crystal; space group; functional; computed band gap Eg [eV]
V4Bi2GaAlO16; P1; LAK; 2.34